Computed values

Formula, Symmetry, Case, Method, ν_H, Polycrystalline longitudinal elastic wave velocity v_l [km/s], Transverse sound velocity v_t of the polycrystalline aggregate [km/s], Debye characteristic temperature from elastic data [K]
BaInO₃, Pm3̄m, -, DFT-LDA, 0.302, 5.417, 2.886, 394.9
RuSe₂ (ruthenium diselenide), Pa3̄, -, r2SCAN+D3(BJ), 0.222, 6.031, 3.606, 457.6
SrTlO₃, Pm3̄m, same cell size and shape as BaTlO₃, r²SCAN, 0.290, 4.628, 2.515, 332.7
Ti7AlN2, Fm-3m, -, HSE, 0.381, 7.240, 3.175, 443.0